First-principles data

According to r2SCAN meta-GGA, ε-NbN [P63/mmc] has a spin polarisation of the current, negative for the minority spin of 0.00 %, a lowest plasma frequency of any direction of 4.18 eV, a highest plasma frequency of any direction of 4.22 eV, a resistivity times mean free path of 11.9 10⁻¹⁶ Ω m², a resistivity times mean free path, along the best axis of 11.3 10⁻¹⁶ Ω m² and a resistivity times mean free path, along the worst axis of 12.2 10⁻¹⁶ Ω m².

According to r2SCAN+rVV10, HfGeSi [Fdd2] has a spin polarisation of the current, negative for the minority spin of 0.00 %, a root-mean-square Fermi velocity of 8.90 10⁵ m/s, a lowest plasma frequency of any direction of 5.72 eV, a resistivity times mean free path of 12.9 10⁻¹⁶ Ω m², a resistivity times mean free path, along the best axis of 10.9 10⁻¹⁶ Ω m² and a resistivity times mean free path, along the worst axis of 14.8 10⁻¹⁶ Ω m².